Q: What does rev-vdW-DF2 give for the reaction Hf(CH3O)(MeCp)* → Hf(MeCp)* + CH3O* on Si-terminated HfSi(210) (axes b < c < a)?
A: The length of the breaking Hf-O bond in the transition state is 4.12 Å, the magnitude of the imaginary vibrational wavenumber at the saddle point, slab kept rigid is 117 cm⁻¹, the q_Bader(ads) at the TS is -0.06 e and the ZPE correction to Ea,fwd is -0.02 eV.